Simulation summary

Compound & Space group & Theory & Result \\
\hline
Ba3Sn3Bi4 & I-43d, cubic & r2SCAN & formation energy from the elements -0.55 eV per atom \\
ordered K0.5Na0.5RuO3 & P4/mmm, tetragonal & r2SCAN & mass per unit volume 5.24 g/cm3; energy above the lowest-energy combination of other phases 77 meV per atom; E_coh per atom 4.50 eV per atom \\
Co2Sb2O5 & Pnnm, orthorhombic & r²SCAN+U+rVV10 & formation energy from the elements -1.30 eV per atom \\
Zr2Mo2Si & P2_1/m, monoclinic & r2SCAN & net spin moment 0.00 μB per atom \\